First-principles data

Crystal  Symmetry  Case  observed  Functional  Heat of formation [eV/atom]
ZnBeSe2 (zinc beryllium selenide)  Pmn21  -  -  r2SCAN meta-GGA  -0.86
BaCu10MnSb4S13  Fmm2  -  -  HSE06 hybrid DFT  -0.49
BiAsO4  C2/c  -  BiAsO4 (phase not stated): formation enthalpy = -795.21 kJ/mol (298.15 K)  r2SCAN meta-GGA  -1.29
Ti2ON  P63/mmc  -  -  r2SCAN meta-GGA  -2.32
AgGa11O12F12  C2  -  -  r2SCAN+rVV10  -2.32
ScVO4 (scandium vanadium oxide)  P2/c  -  -  r2SCAN+rVV10  -3.16
Ca24Sn3PoO32  Pm-3m  -  -  r2SCAN meta-GGA  -2.93
Hf19C12Te5  P3m1  -  -  r2SCAN meta-GGA  -0.92
Zr3MoSi4O16  P-4m2  no spin  -  r2SCAN meta-GGA  -3.10
K4Ge3Si20  Pm-3n  -  -  r2SCAN meta-GGA  -0.03
K2Hf3Pd9As3P4  P21/m  -  -  r2SCAN+rVV10  -0.75
TaNi7P2 (tantalum nickel phosphide)  I4/mmm  -  -  r2SCAN meta-GGA  -0.43
ErNb4Se8 (erbium niobium selenide)  P63/mmc  -  -  r2SCAN+rVV10  -1.27
K2GeAs2  Ibam  -  -  rev-vdW-DF2  -0.43
LiCu3I4 (lithium copper iodide)  Pnma  -  -  HSE06+D3  -0.51
Nb6Ga5Ge2Si5  Pmma  -  -  r2SCAN meta-GGA  -0.44